Calculated properties

Task: estimate the r²SCAN result for Sb_Si at the coincidence interface of tetragonal MoSi₂(110) with α-quartz SiO₂(0001) terminated by O (one solute per 1.59 nm² of interface, lattice-matched at 9:7 surface cells with a 19° twist, mismatch strain of 4.4% and 4% taken up by SiO₂) (remark: not checked against measurements; an idealized interface, with no sites tried inside the SiO2; the partner has distorted).
Answer: min E_seg vs. substitutional solute in bulk MoSi₂ (E_seg < 0: segregation favored) -1.87 eV

Task: estimate the r²SCAN result for S-on-Si substitution at the tetragonal-MoSi₂(110)/3C-SiC(111) coincidence interface, Si-terminated on the SiC side (substitution at the most open Si site, coverage one solute per 0.71 nm², 4 and 9 surface cells matched, relative rotation 0.1°, SiC strained -2% and -2.3%) (remark: not checked against measurements; an idealized interface, with no sites tried inside the SiC).
Answer: energy of the segregated solute minus that of the solute on a substitutional site in bulk MoSi₂ -1.19 eV

Task: estimate the r²SCAN result for an Si-site Sb substitution at the coincidence interface joining tetragonal MoSi₂(110) to TiN(001) (solute at an Si site, 1.4 Å from the interface plane, 1.06 nm² of interface per solute atom, matching 6:12 surface unit cells, rotated 1.7°, TiN at 2.7% and -3.8% strain) (remark: not checked against measurements; an idealized interface, with no sites tried inside the TiN).
Answer: energy of the segregated solute minus that of the solute on a substitutional site in bulk MoSi₂ -0.51 eV

Q: What does r²SCAN give for S substituting for Si at the coincidence interface of tetragonal MoSi2(110) with N-terminated wurtzite AlN(000-1) (substituting on the most open Si site, one solute atom per 0.71 nm², matched at 4:9 surface cells, rotated by 0.1°, AlN strained by -2.8% and -3.1%) (remark: not checked against measurements; an idealized interface, with no sites tried inside the AlN)?
A: The energy of the segregated solute minus that of the solute on a substitutional site in bulk MoSi₂ is -1.27 eV.

Task: estimate the r²SCAN result for Al substituting for Mo at the coincidence interface of tetragonal MoSi2(110) with N-terminated WC-type TaN(0001) (substituting on the most compressed Mo site, one solute atom per 0.71 nm², matched at 4:9 surface cells, rotated by 0.1°, TaN strained by 2.8% and 2.5%) (remark: not checked against measurements; an idealized interface, with no sites tried inside the TaN; may not be fully relaxed; it has split into two defects; the solute relaxes over 1 Å off that site).
Answer: energy of the segregated solute minus that of the solute on a substitutional site in bulk MoSi₂ -4.31 eV

Q: What does r²SCAN give for sulfur substituting for silicon at the (211) twin boundary in C11b MoSi₂ (solute swapped for a Si atom 2.0 Å from the plane of the boundary, one per 0.85 nm² of boundary area) (remark: not checked against measurements)?
A: The energy of the segregated solute minus that of the solute on a substitutional site in bulk MoSi₂ is 0.01 eV.

Q: What does r²SCAN give for Cu-on-Mo substitution at the tetragonal-MoSi₂(110)/Ti(0001) coincidence interface (solute on the most compressed Mo site, 1 solute per 0.71 nm², 4:9 surface-cell match, 0.1° rotation, Ti strained 2.8% and 2.5%) (remark: not checked against measurements; an idealized interface, with no sites tried inside the Ti)?
A: The energy of the segregated solute minus that of the solute on a substitutional site in bulk MoSi₂ is -0.34 eV.